crystalline GaAs (F-43m) containing 6.25 Zr_Ga impurities per hundred Ga sites (1.4×10²¹ cm⁻³), periodic array of neutral dopants, at the undoped r2SCAN lattice, no spin-orbit coupling; HSE06 on r²SCAN geometries (remark: not checked against measurements); zirconium character of the conduction band edge: 0.3 %; CBM exchange splitting ΔE<sub>ex</sub> (minority − majority): 0.017 eV